amorphous HfO2 with 6.7 OH per nm², reaction O-[C4H12NSi]* + Hf(NEtMe)4 → O-Hf(NEtMe)3* + [C4H12NSi]NEtMe (Hf(NEtMe)4 = tetrakis(ethylmethylamido)hafnium) at a full inhibitor layer of bis(dimethylamino)dimethylsilane (bound by SiMe2(NMe2)2 + H* → SiC4H12N* + C2H7N; 1.7 per nm²), 1.19 nm² cell / ωB97M-V//r²SCAN+rVV10 (remark: not checked against measurements; a higher saddle may lie on the way; from a constrained structure, not a true saddle; one patch of a glass that a learned potential made; other bonds change too; the true top may be higher) / transition-state energy (relative to the separated reactants) 0.75 eV
bare Cu(111), reaction [C6H6N]* + TiBr4 → Br* + [C6H6N]TiBr3 at a full inhibitor layer of aniline (bound by aniline → C6H6N* + ½ H2; 5.4 per nm²), 1.48 nm² cell / r²SCAN+rVV10 (remark: not checked against measurements; a lower path may exist; from a constrained structure, not a true saddle) / transition-state energy (relative to the separated reactants) 5.67 eV / activation barrier (from the adsorbed state) 6.08 eV
amorphous SiO₂ with 4.1 OH per 100 Å² of surface, reaction O-[C5H10F3Si]* + HfCl4 → O-HfCl3* + [C5H10F3Si]Cl at a full inhibitor layer of (dimethylamino)dimethyl(3,3,3-trifluoropropyl)silane (bound by SiMe2(C2H4CF3)(NMe2) + H* → SiC5H10F3* + C2H7N; 2.1 per nm²), less one molecule per cell,, surface cell area 1.45 nm² / rev-vdW-DF2//r²SCAN+rVV10 (remark: not checked against measurements; one patch of a glass that a learned potential made; the slab has a lower form) / transition-state energy (relative to the separated reactants) 0.55 eV / activation barrier (from the adsorbed state) 1.26 eV / reaction energy (from the separated reactants to the adsorbed products) -0.57 eV / reaction energy (from the separated reactants to the separated products) -0.07 eV
clean W(110) surface, reaction [C3H5O]* + Hf(NMe2)4 → NMe2* + [C3H5O]Hf(NMe2)3* (Hf(NMe2)4 = tetrakis(dimethylamido)hafnium) at a full inhibitor layer of acetone (bound by acetone → C3H5O* + ½ H2; 4.7 per nm²), less one molecule per cell,, surface cell area 1.48 nm² / r²SCAN+rVV10 (remark: not checked against measurements; an unconfirmed saddle) / transition-state energy (relative to the separated reactants) 0.90 eV / activation barrier (from the adsorbed state) 1.85 eV
clean Mo(110) surface, reaction MoO2Cl2 → MoO2Cl2* (between the inhibitors) at a full inhibitor layer of pyridine (bound by pyridine → C5H4N* + ½ H2; 4.6 per nm²), surface cell area 1.54 nm² / r²SCAN+rVV10 (remark: not checked against measurements; the inhibitors move aside, over an unknown barrier; the top may be a constrained point on the way into the layer; the top may be too high) / transition-state energy (relative to the separated reactants) -0.90 eV
amorphous Ta₂O₅ with 4.7 OH per 100 Å² of surface, reaction [C4H9S]* + MoCl5 → Cl* + [C4H9S]MoCl4 at a full inhibitor layer of butanethiol (bound by BuSH + OH* → C4H9S* + H2O; 3.1 per nm²), less one molecule per cell,, surface cell area 1.27 nm² / rev-vdW-DF2//r²SCAN+rVV10 (remark: not checked against measurements; one patch of a glass that a learned potential made; the slab has a lower form) / transition-state energy (relative to the separated reactants) -1.26 eV / activation barrier (from the adsorbed state) 0.12 eV / reaction energy (from the separated reactants to the adsorbed products) -1.32 eV / reaction energy (from the separated reactants to the separated products) -0.61 eV
bare TiN(100), reaction AlH3(NMe3) → AlH3* + NMe3* (AlH3(NMe3) = trihydrido(trimethylamine)aluminium) at a full inhibitor layer of butanethiol (bound by BuSH → C4H9S* + ½ H2; 5.6 per nm²), 1.78 nm² cell / rev-vdW-DF2//r²SCAN+rVV10 (remark: not checked against measurements; from a constrained structure, not a true saddle; the inhibitors move aside, over an unknown barrier; the reference layer relaxed to a lower form) / transition-state energy (relative to the separated reactants) 4.58 eV / activation barrier (from the adsorbed state) 4.85 eV / shift of the transition-state energy by the inhibitor (inhibited less uninhibited surface, each at its best site) 5.88 eV
hydroxylated monoclinic ZrO2(-111), with 4.5 bridging OH per nm², carrying the product of O-H* + Ru(EtCp)(dmpd) → O-Ru(EtCp)* + Hdmpd, reaction Ru(EtCp)* + H2 → RuH(EtCp)* + H* (with that H on an atom that held the fragment), 1.33 nm² cell / HSE06-D3(BJ)//r²SCAN+rVV10 (remark: not checked against measurements; a barrierless path may exist; the reference surface relaxed to a lower form; the surface rearranged as it relaxed) / transition-state energy (relative to the separated reactants) 0.28 eV / largest barrier from a minimum on the path itself 0.55 eV
bare C54-TiSi2(001), reaction [C2H5O]* + Hf(NMe2)4 → NMe2* + [C2H5O]Hf(NMe2)3 (Hf(NMe2)4 = tetrakis(dimethylamido)hafnium) at a full inhibitor layer of ethanol (bound by EtOH → C2H5O* + H*; 5.1 per nm²), less one molecule per cell,, 1.57 nm² cell / r²SCAN+rVV10 (remark: not checked against measurements; a lower path may exist; from a constrained structure, not a true saddle; the slab has a lower form) / transition-state energy (relative to the separated reactants) 0.95 eV / activation barrier (from the adsorbed state) 1.78 eV
bare TiC(100), reaction Ru(EtCp)2 → C14H17Ru* + H* (by C-H scission; Ru(EtCp)2 = bis(ethylcyclopentadienyl)ruthenium) at a full inhibitor layer of butanethiol (bound by BuSH → C4H9S* + H*; 2.5 per nm²), 1.21 nm² cell / rev-vdW-DF2//r²SCAN+rVV10 (remark: not checked against measurements; an unconfirmed saddle) / transition-state energy (relative to the separated reactants) 1.45 eV / activation barrier (from the adsorbed state) 2.38 eV / shift of the transition-state energy by the inhibitor (inhibited less uninhibited surface, each at its best site) 0.71 eV
wurtzite CoO(0001) with 5.7 bridging OH per nm² (a model of cobalt's native oxide), reaction O-[C6H11]* + MoO2Cl2 → O-MoOCl2(O[C6H11])* at a full inhibitor layer of 3-hexyne (bound by hexyne + H* → C6H11*; 2.8 per nm²), less one molecule per cell,, 1.40 nm² cell / HSE06-D3(BJ)//r²SCAN+rVV10 (remark: not checked against measurements; an unconfirmed saddle; its electronic state is in doubt) / transition-state energy (relative to the separated reactants) 0.43 eV / activation barrier (from the adsorbed state) 2.49 eV
disordered RuO2 layer on Ru(0001), with 3.8 OH per nm² (a model of ruthenium's native oxide), reaction [C4H9S]* + MoCl5 → Cl* + [C4H9S]MoCl4 at a full inhibitor layer of butanethiol (bound by BuSH + OH* → C4H9S* + H2O; 3.8 per nm²), less one molecule per cell,, 1.57 nm² cell / optB88-vdW//r²SCAN+rVV10 (remark: not checked against measurements; from a constrained structure, not a true saddle; its electronic state is in doubt; one patch of a glass that a learned potential made; the reference layer relaxed to a lower form) / transition-state energy (relative to the separated reactants) -1.04 eV